Calculated properties

GaAl4P5 (space group I-4), (100) surface, 4.3 Å film
functional: DFT (PBEsol)
surface energy per unit area: 1.23 J/m2

geikielite (magnesium titanium trioxide), (0001) slab, 4.6 Å slab
functional: BLYP
remark: doubtful: it includes the strain energy of another functional's geometry
surface energy per unit area: 1.01 J/m2